DFT results

Calculations on the reaction Co(iPr-dad)2(g) + 2 SiH3Cl(g) → CoSi2(s) + 2 iPr-dad(g) + 2 H2(g) + 2 HCl(g) (iPr-dad: 1,4-diisopropyl-1,4-diazabutadiene) with optB88-vdW//rev-vdW-DF2 (remark: this method missed its lab check, putting depositions too far uphill) yield an electronic reaction energy of 0.84 eV, a reaction free energy with each gas at 1 bar (200 °C) of -1.22 eV, a reaction free energy with each gas at 1 bar (300 °C) of -1.62 eV and a reaction free energy with each gas at 1 bar (400 °C) of -2.02 eV. With rev-vdW-DF2, we obtain for the reaction 1/2 [Al(N(CH3)2)3]2(g) + 1/3 [CuCl]3(g) → Cu(s) + Al(N(CH3)2)2Cl(g) + 1/2 HN(CH3)2(g) + 1/2 CH3NCH2(g) (remark: this method missed its lab check, putting depositions too far uphill) an electronic reaction energy of 0.42 eV, a reaction free energy with each gas at 1 bar (200 °C) of -0.67 eV, a reaction free energy with each gas at 1 bar (300 °C) of -0.88 eV and a reaction free energy with each gas at 1 bar (400 °C) of -1.09 eV. With optB88-vdW//rev-vdW-DF2, we obtain for the reaction 3 Mo((CH3)3CN)2(N(CH3)2)2(g) + 5 SiCl4(g) → Mo3Si(s) + 6 CH3C(CH2)CH3(g) + 6 CH3NCH2(g) + 4 SiCl2(g) + 3 N2(g) + 12 HCl(g) (remark: this method missed its lab check, putting depositions too far uphill) an electronic reaction energy of 26.26 eV, a reaction free energy with each gas at 1 bar (200 °C) of 6.68 eV, a reaction free energy with each gas at 1 bar (300 °C) of 3.11 eV and a reaction free energy with each gas at 1 bar (400 °C) of -0.46 eV.